Ru2Si [Pnma], 0.2 at.% excess Ru by r²SCAN + transition-state theory with r²SCAN vibrations (remark: this method missed its lab check on diffusion in compounds; a lower path may exist) => Arrhenius activation energy at 300 °C of the net-transport (not tracer) diffusivity of Ru (along b) 3.35 eV, log10 of the net-transport (not tracer) diffusivity of Ru in cm²/s at 100 °C (along b) -45.0, log10 of the net-transport (not tracer) diffusivity of Ru in cm²/s at 300 °C (along b) -29.2, log10 of the net-transport (not tracer) diffusivity of Ru in cm²/s at 400 °C (along b) -24.8, prefactor of the net-transport (not tracer) diffusivity of Ru (along b) 2 cm²/s, activation volume of the net-transport (not tracer) diffusivity of Ru (along b) 0.91 atomic volumes
Ru (elemental ruthenium) [P6<sub>3</sub>/mmc] by PBEsol + transition-state theory with r²SCAN vibrations (remark: the same calculation in r2SCAN missed its lab check on diffusion in compounds, but not in pure metals) => Arrhenius activation energy at 300 °C of the net-transport (not tracer) diffusivity of Ru (in the basal plane) 5.58 eV, log10 of the net-transport (not tracer) diffusivity of Ru in cm²/s at 100 °C (in the basal plane) -74.8, log10 of the net-transport (not tracer) diffusivity of Ru in cm²/s at 300 °C (in the basal plane) -48.5, log10 of the net-transport (not tracer) diffusivity of Ru in cm²/s at 400 °C (in the basal plane) -41.2